* a-HfO2 slab with 6.7 surface OH per nm², inhibitor layer of pinacolborane (bound by HBpin + H* → BC6H12O2* + H2), supercell area 1.19 nm², surface density 0.8 molecules per nm²: r2SCAN+rVV10 (remark: one patch of a glass that a learned potential made; sensitive to the site) mean B-O bond length to the surface 1.33 Å, mean Bader (QTAIM) charge of a molecule's largest adsorbed fragment 0.80 e, Δμ per cell vs. the uninhibited surface (positive for positive end outward) 0.09 e Å
* a-SiO2 slab with 4.1 surface OH per nm², full inhibitor layer of pinacolborane (bound by HBpin + H* → BC6H12O2* + H2), supercell area 1.45 nm², surface density 2.8 molecules per nm²: r2SCAN+rVV10 (remark: one patch of a glass that a learned potential made; sensitive to the site; the slab has a lower form; this layer may not form) mean B-O bond length to the surface 1.36 Å, mean Bader (QTAIM) charge of a molecule's largest adsorbed fragment 0.82 e, Δμ per cell vs. the uninhibited surface (positive for positive end outward) 0.96 e Å